Computed values

Compound; Symmetry; Case; Theory; CBM depth below vacuum [eV]
(11-20) trigonal Al3AsSb2 surface; No. 156; 8.5 Å film; PBE; 4.01